Calculated properties

- cubic AlSb (aluminum antimonide) (F-43m, #216), Mg substituting for Al at the Al core of a 30° Shockley partial, Burgers vector 1/6⟨112⟩, line along ⟨110⟩, glide plane (111), core structure: glide set, with its core atoms paired along the line, one defect per 17.5 Å of line: DFT (r2SCAN) nearest-neighbour distance of Mg in the bulk, charge state -1 2.76 Å, Löwdin partial charge of Mg in the bulk for the -1 charge state 1.36 e
- diamond cubic silicon, pair made of an In substitutional and a Ge substitutional, N↑ − N↓ equivalent to 1 μB at q = 0 and 0 μB at q = -1: DD-r2SCAN mass-weighted lattice relaxation ΔQ between the 0 and -1 charge states 1.17 amu^½ Å, ΔR_max between charge states 0 and -1 0.07 Å
- gas-phase ligand exchange Rh(Me-amd)(CO)2 + AlCl3 → RhCl(CO)2 + Al(Me-amd)Cl2, Me-amd: N,N'-dimethylacetamidinate: transition-state theory with Eckart tunneling on ωB97M-V//ωB97X-D3(BJ) (remark: not checked against measurements; in ωB97M-V at 300 °C it's limited by collisions, so only an upper bound; overstated, as the saddle lies below the reactants; the pair may be trapped as a complex) base-10 logarithm of the limiting high-pressure rate constant k∞ in cm³ molecule⁻¹ s⁻¹ at 100 °C -9.6, base-10 logarithm of the limiting high-pressure rate constant k∞ in cm³ molecule⁻¹ s⁻¹ at 200 °C -9.6, base-10 logarithm of the limiting high-pressure rate constant k∞ in cm³ molecule⁻¹ s⁻¹ at 300 °C -9.5, base-10 logarithm of the limiting high-pressure rate constant k∞ in cm³ molecule⁻¹ s⁻¹ at 400 °C -9.5
- amorphous gallium-zinc oxide (1:5 Ga:Zn), Zn atom (bonded to 4 O; 3.96 Å from the defect) at an O vacancy (charge 0; the missing O was bonded to 1 Ga and 2 Zn; nearest metals Zn at 1.6 Å, Zn at 1.6 Å, Ga at 2.4 Å, Zn at 2.7 Å and Zn at 2.8 Å): HSE06 on r2SCAN geometries (remark: such values missed their lab check; a learned potential made the glass) ⁶⁷Zn NMR quadrupolar coupling parameter C_Q 23.1 MHz
- the gas-phase oxidative addition IrCp + H2O → IrHCp(OH): ωB97M-V//ωB97X-D3(BJ) singlet-path transmission coefficient κ (Eckart tunneling, highest TS, 100 °C) 1, singlet-path transmission coefficient κ (Eckart tunneling, highest TS, 200 °C) 1, singlet-path transmission coefficient κ (Eckart tunneling, highest TS, 300 °C) 1, singlet-path transmission coefficient κ (Eckart tunneling, highest TS, 400 °C) 1
- amorphous indium-gallium oxide (1:5 In:Ga), Ga atom (bonded to 4 O; 3.59 Å from the defect) at interstitial H (charge +1; as a hydroxyl; nearest metals Ga at 2.3 Å, Ga at 2.5 Å, Ga at 2.5 Å, Ga at 2.7 Å and Ga at 3.2 Å): HSE06 on r2SCAN geometries (remark: such values missed their lab check; a learned potential made the glass) ⁷¹Ga C_Q 23.9 MHz
- Ti-doped monoclinic Hf0.5Zr0.5O2 (P21/c) with 12.5% of cation sites substituted, in-plane lattice fixed to the polar phase's (111) plane at -2% biaxial strain, most stable orientation of this phase, one Hf14Zr14Ti4O64 special quasirandom structure: DFT (PBEsol) (remark: not checked against measurements; the monoclinic phase is strongly distorted) mean strain-clamped static permittivity, electronic plus ionic 36.6, εr,⊥ (static, clamped), long axis ~55° and twofold axis ~55° to the film's normal, normal within its acute angle 39.9, tr(ε∞)/3 5.36, minimum principal static dielectric constant (clamped, constant strain) 17.3, median principal value of the static relative permittivity tensor, constant strain 27.1, maximum principal value of the clamped static dielectric tensor (constant strain) 65.3
- cubic ZrC (zirconium carbide) (Fm-3m, #225), Ni substitutional on Zr: DFT (r2SCAN) net Bader charge of nickel 0.71 e, Ni magnetic moment 0 μB, relaxation volume -6.4 Å³, shortest nickel-carbon distance 2.32 Å